Relaxed structures from a DFT study of the aqueous cleavage of the Ge-O bond of Ge(GeH3)(OH)2-OGeH3 (a cluster model of germanium's native oxide) by acid hydrolysis with H3O⁺; 3 further explicit waters

They can include metastable forms and fragments. Learned potentials proposed many of the starting structures.

The reactants' complex (3 Ge, 17 H and 7 O atoms, charge +1, singlet), relaxed in B3LYP-D4 in a continuum of water:
27
pbc="F F F"
O -1.365 -1.417 -0.608
Ge 0.089 -1.35 0.474
O -0.348 -0.162 1.774
Ge 0.918 -3.506 1.262
O 1.211 -0.358 -0.504
Ge 2.826 0.332 0.028
O -0.279 2.492 1.299
O -1.477 2.425 -0.96
O 0.124 1.132 -2.475
O -3.196 0.579 -0.522
H -1.731 -2.313 -0.685
H -0.907 -0.533 2.475
H -0.15 -4.093 2.195
H 2.231 -3.235 2.005
H 1.136 -4.388 0.026
H 3.763 0.081 -1.161
H 3.241 -0.428 1.295
H 2.588 1.827 0.285
H -0.277 1.528 1.537
H 0.555 0.541 -1.801
H 0.656 2.728 1.193
H -0.98 2.506 -0.06
H -2.224 1.733 -0.805
H -0.819 1.97 -1.61
H 0.843 1.661 -2.854
H -3.832 0.457 -1.245
H -2.595 -0.209 -0.557

The products' complex (3 Ge, 17 H and 7 O atoms, charge +1, singlet), relaxed in B3LYP-D4 in a continuum of water:
27
pbc="F F F"
O -0.892 -0.17 -1.095
Ge -0.642 1.607 -0.923
O 1.182 1.722 -0.907
Ge -1.729 3.09 -2.532
O -0.098 -2.003 0.758
Ge -1.216 -3.43 1.014
O 2.549 -1.967 0.295
O 2.418 0.492 1.012
O -1.166 1.725 0.803
O 0.359 0.109 2.433
H -0.739 -0.487 -2
H 1.512 2.606 -1.141
H -1.228 2.674 -3.92
H -1.307 4.519 -2.173
H -3.239 2.876 -2.374
H -2.564 -2.878 1.504
H -0.491 -4.261 2.078
H -1.347 -4.164 -0.33
H 1.572 -2.121 0.413
H 2.727 -2.121 -0.646
H -0.426 -1.374 0.068
H 1.623 0.38 1.683
H 2.579 -0.464 0.668
H 2.009 1.009 0.238
H -1.33 2.639 1.086
H 0.132 -0.753 2.003
H -0.248 0.746 1.984

An intermediate (3 Ge, 17 H and 7 O atoms, charge +1, singlet), relaxed in B3LYP-D4 in a continuum of water:
27
pbc="F F F"
O -0.414 -1.392 -1
Ge 0.788 -0.313 -0.205
O 0.118 1.319 0.238
Ge 3.176 -0.812 -0.148
O 0.145 -1.01 1.515
Ge 0.818 -0.583 3.213
O -2.447 -0.999 1.496
O -2.537 1.108 -0.312
O -1.475 1.19 -2.941
O 1.053 0.683 -2.225
H -0.39 -1.306 -1.965
H 0.473 2.014 -0.34
H 3.53 -1.345 -1.542
H 3.907 0.5 0.158
H 3.405 -1.864 0.944
H 0.954 -1.936 3.914
H 2.149 0.093 2.885
H -0.234 0.342 3.825
H -0.876 -1.07 1.517
H -2.626 -0.291 0.831
H -1.616 1.332 -0.025
H -2.825 -1.808 1.118
H -3.088 1.86 -0.048
H -1.664 2.053 -3.339
H -1.955 1.191 -2.081
H 1.482 0.129 -2.897
H 0.147 0.918 -2.585
